Simulation summary

compound; space group; system; functional; result
orthorhombic Cu₄Ru₂NbTa; No. 25; -; r2SCAN-L; density of electronic states g(E) within roughly 0.2 eV on either side of the Fermi level 0.681 states/eV per atom
trigonal Sn₂S₃Te; No. 156; -; DFT-LDA; density of electronic states g(E) within roughly 0.2 eV on either side of the Fermi level 0.296 states/eV per atom
MgScIr4; F-43m; +1% uniaxial strain along [111]; LDA (VWN); density of electronic states g(E) within roughly 0.2 eV on either side of the Fermi level 0.906 states/eV per atom
hexagonal yttrium disilicide (YSi₂); No. 191; uniaxial [0001] strain of -2%; HSE06 hybrid DFT; "density of electronic states g(E) within roughly 0.2 eV on either side of the Fermi level 0.539 states/eV per atom; average electron speed at the Fermi level 7.560 10⁵ m/s; strain-induced change in total energy 3.300 meV/atom; uniaxial stress (tension positive) -2.702 GPa"